DFT results

r²SCAN+rVV10 gives C18H15BrO3 [P-1, triclinic] a mean atoms-in-molecules (AIM) basin volume for C of 9.6 Å³, a mean atoms-in-molecules (AIM) basin volume for H of 6.6 Å³, a mean atoms-in-molecules (AIM) basin volume for O of 15.7 Å³ and a mean atoms-in-molecules (AIM) basin volume for Br of 33.5 Å³. r2SCAN meta-GGA predicts that TaAg2Au8 [Immm, orthorhombic] has a mean atoms-in-molecules (AIM) basin volume for Ta of 13.0 Å³, a mean atoms-in-molecules (AIM) basin volume for Ag of 18.4 Å³ and a mean atoms-in-molecules (AIM) basin volume for Au of 19.0 Å³. r2SCAN meta-GGA predicts that Sr2YBiO6 [C2/m, monoclinic] has a mean atoms-in-molecules (AIM) basin volume for Sr of 17.3 Å³, a mean atoms-in-molecules (AIM) basin volume for Y of 12.0 Å³, a mean atoms-in-molecules (AIM) basin volume for Bi of 12.2 Å³ and a mean atoms-in-molecules (AIM) basin volume for O of 15.1 Å³. r²SCAN+rVV10 predicts that Ba2SrGeO [P4/mmm, tetragonal] has a mean atoms-in-molecules (AIM) basin volume for Ba of 28.1 Å³, a mean atoms-in-molecules (AIM) basin volume for Sr of 21.4 Å³, a mean atoms-in-molecules (AIM) basin volume for Ge of 51.3 Å³ and a mean atoms-in-molecules (AIM) basin volume for O of 15.5 Å³. r2SCAN meta-GGA gives Sr2ZnSi [P21/m] a mean atoms-in-molecules (AIM) basin volume for Sr of 22.7 Å³, a mean atoms-in-molecules (AIM) basin volume for Zn of 32.4 Å³ and a mean atoms-in-molecules (AIM) basin volume for Si of 40.3 Å³. r²SCAN+U gives Ba2Mn2F11 [P32, trigonal] a mean atoms-in-molecules (AIM) basin volume for Ba of 24.2 Å³, a mean atoms-in-molecules (AIM) basin volume for Mn of 6.9 Å³ and a mean atoms-in-molecules (AIM) basin volume for F of 13.9 Å³. r2SCAN meta-GGA predicts that Ca2LaMg2In2 [R-3m, rhombohedral] has a mean atoms-in-molecules (AIM) basin volume for Ca of 18.8 Å³, a mean atoms-in-molecules (AIM) basin volume for La of 27.9 Å³, a mean atoms-in-molecules (AIM) basin volume for Mg of 12.4 Å³ and a mean atoms-in-molecules (AIM) basin volume for In of 59.1 Å³. r²SCAN+rVV10 predicts that C38H32O4Si4 [P-1, triclinic] has a mean atoms-in-molecules (AIM) basin volume for H of 7.0 Å³, a mean atoms-in-molecules (AIM) basin volume for Si of 3.6 Å³, a mean atoms-in-molecules (AIM) basin volume for C of 11.9 Å³ and a mean atoms-in-molecules (AIM) basin volume for O of 18.0 Å³.